H diffusion in the Rh bulk by RPBE+D4 (remark: the same calculation in r2SCAN missed its lab check) -> energy of the substitutional H above the most stable state of H there 2.14 eV, energy of the interstitial H above the most stable state of H there 0.00 eV
intergranular diffusion of hydrogen along the Σ5(210)[001] symmetrical tilt boundary of bcc tungsten by DFT-PBEsol (remark: the same calculation in r2SCAN missed its lab check) -> energy of the substitutional H above the most stable state of H there 0.42 eV, energy of the interstitial H above the most stable state of H there 0.00 eV
H grain-boundary diffusion in bcc Mo, Σ9 (221)/[1-10] symmetric tilt boundary by DFT-PBEsol (remark: the same calculation in r2SCAN missed its lab check) -> energy of the substitutional H above the most stable state of H there 0.59 eV, energy of the interstitial H above the most stable state of H there 0.00 eV
H diffusion along the coherent interface of Rh(111) with Ru(0001), matched at 1:1 surface cells, rotated by 0°, Ru strained by -0.6% and -0.6% by DFT (r2SCAN) (remark: this method missed its lab check; an idealized interface) -> energy of the substitutional H above the most stable state of H there 1.34 eV, energy of the interstitial H above the most stable state of H there 0.00 eV